gaseous ZrCl3(dmae)⁻ (doublet, anion of: trichloro(2-dimethylaminoethoxo)zirconium) was studied in ωB97X-D3(BJ), where its smallest Cl-Zr-N angle equals 82 degrees, its largest Cl-Zr-N angle equals 157 degrees, its smallest Cl-Zr-O angle equals 98 degrees, its largest Cl-Zr-O angle equals 144 degrees and its N-Zr-O angle equals 72 degrees.